First-principles data

r2SCAN predicts that the neutral gold vacancy (V$_{\mathrm{Au}}$) in YAuSi (P6$_{3}$mc, No. 186) (24-atom cell, chemical potentials of the pure elements) has a defect formation energy of 2.08 eV.
mBEEF predicts that the neutral francium vacancy (V$_{\mathrm{Fr}}$) in FrPbCO$_{3}$F (P$\bar{6}$m2, No. 187) (28-atom cell, chemical potentials of the pure elements) (remark: doubtful: it includes the strain energy of another functional's geometry) has a defect formation energy of 4.77 eV.
r2SCAN+rVV10 gives neutral antisite indium on the aluminum sublattice (In$_{\mathrm{Al}}$) in In$_{5}$AlAs$_{6}$ (P$\bar{1}$, No. 2) (48-atom cell, chemical potentials of the pure elements) a defect formation energy of 0.09 eV.
SevenNet-l3i5 (machine-learned potential) predicts that neutral boron in an interstitial position (B$_{\mathrm{i}}$) in Ag$_{4}$GaSn (C2/m, No. 12) (24-atom cell, chemical potentials of the pure elements) has a defect formation energy of 1.61 eV.
r2SCAN+rVV10 predicts that a neutral Ge vacancy in Co7Ge (Pmm2) (32-atom cell, Ge-rich) (remark: doubtful: it includes the strain energy of another functional's geometry) has a defect formation energy of 2.07 eV.
SG4 gives the neutral magnesium vacancy (V$_{\mathrm{Mg}}$) in Mg$_{2}$Y$_{2}$Cu (C2/c, No. 15) (30-atom cell, chemical potentials of the pure elements) (remark: doubtful: it includes the strain energy of another functional's geometry) a defect formation energy of 1.48 eV.
PBEsol gives neutral lithium in an interstitial position (Li$_{\mathrm{i}}$) in ordered InP$_{0.625}$Sb$_{0.375}$ (Cm, No. 8) (32-atom cell, chemical potentials of the pure elements) (remark: doubtful) a defect formation energy of -0.37 eV.
HSE06 predicts that the neutral palladium vacancy (V$_{\mathrm{Pd}}$) (5-fold site) in Sr$_{2}$Pd$_{3}$AgBi$_{4}$ (P$\bar{4}$m2, No. 115) (30-atom cell, chemical potentials of the pure elements) (remark: doubtful: it includes the strain energy of another functional's geometry) has a defect formation energy of 1.06 eV.
PBEsol predicts that the neutral indium vacancy (V$_{\mathrm{In}}$) (site 3 of 5) in In$_{5}$GaP$_{6}$ (P3m1, No. 156) (36-atom cell, chemical potentials of the pure elements) (remark: doubtful) has a defect formation energy of 4.09 eV.
MACE-MPA-0 (machine-learned potential) gives the neutral calcium vacancy (V$_{\mathrm{Ca}}$) (11-fold site) in Ca$_{4}$Ni$_{3}$Bi$_{8}$ (P$\bar{4}$m2, No. 115) (30-atom cell, chemical potentials of the pure elements) a defect formation energy of 2.34 eV.
r2SCAN predicts that the neutral calcium vacancy (V$_{\mathrm{Ca}}$) (next to 3 Al, 6 Ca and 5 Mg) in Ca$_{3}$Mg$_{2}$Al (Cmmm, No. 65) (36-atom cell, chemical potentials of the pure elements) (remark: doubtful) has a defect formation energy of 1.35 eV.
MACE-MPA-0 (machine-learned potential) predicts that the neutral arsenic vacancy (V$_{\mathrm{As}}$) in BaRu$_{2}$AsP (I4mm, No. 107) (25-atom cell, chemical potentials of the pure elements) has a defect formation energy of 3.71 eV.
PBEsol gives neutral oxygen in an interstitial position (O$_{\mathrm{i}}$) in ordered Hf$_{3.5}$Zr$_{0.5}$N$_{3}$ (Pm, No. 6) (28-atom cell, chemical potentials of the pure elements) a defect formation energy of -4.96 eV.
PBEsol predicts that a neutral O vacancy (site 3 of 4) in HfTiGe2O8 (P2) (24-atom cell, from the pure elements) has a defect formation energy of 3.89 eV.
MACE-MPA-0 (machine-learned potential) gives a neutral Tb vacancy in TbCo3B2 (P6/mmm) (36-atom cell, from the pure elements) a defect formation energy of 2.99 eV.
PET-OMat-S (machine-learned potential) predicts that a neutral Zn vacancy (5-fold site) in SrZn3Ga (I4mm) (25-atom cell, from the pure elements) has a defect formation energy of 0.85 eV.